The 193Ir Mössbauer effect in CrNiRhIr in Pmm2 was studied in r2SCAN meta-GGA, where its iridium isomer shift referenced to metallic iridium equals 1.08 mm/s.
Sc12Ni6Zn in Im-3 was studied in r2SCAN meta-GGA, where its net magnetization equals 0.13 μB per atom.
Within r2SCAN meta-GGA, BaPd4In4 in I4/m is found to have an ε_2^inter(3 eV) of 12 and an ε_2^inter(5 eV) of 3.8.
Within r2SCAN meta-GGA, BaLaCuO4 in I4mm is found to have a bulk modulus B of 125 GPa.
Within r2SCAN meta-GGA, RbTaWO6 in Imma is found to have a hull distance of 10 meV/atom, a cohesive energy of the solid of 6.44 eV per atom, a crystal density of 6.53 g/cm³ and a ΔE_f with SOC of -2.687 eV per atom.
Within HSE06 hybrid DFT, K4P2S6 in P2_1/c is found to have a computed minimum direct band gap of 4.14 eV and a computed fundamental gap including spin–orbit effects of 4.11 eV.
ZrRuSi in P-62m was studied in r2SCAN meta-GGA, where its second-order elastic constant C11 equals 346 GPa, its second-order elastic constant C12 equals 124 GPa, its second-order elastic constant C13 equals 150 GPa, its second-order elastic constant C33 equals 289 GPa and its second-order elastic constant C44 equals 127 GPa.
Within HSE06 hybrid DFT, RbCuScCl6 in C2 is found to have a computed energy gap of 2.88 eV.